Be2Zn5S5Se2 [R3m] by r²SCAN → reciprocal of the direction-averaged inverse hole effective mass 0.491 mₑ
CaAg2C2O6 [P-3] by rev-vdW-DF2 (remark: doubtful) → reciprocal of the direction-averaged inverse hole effective mass 2.220 mₑ
HgZn3S2Se2 [R3m] by r²SCAN → reciprocal of the direction-averaged inverse hole effective mass 0.304 mₑ
Cs2CuAuCl2Br4 [I4/mmm], -3% uniaxial strain along [100] by GGA-PBEsol (remark: doubtful) → reciprocal of the direction-averaged inverse hole effective mass 0.296 mₑ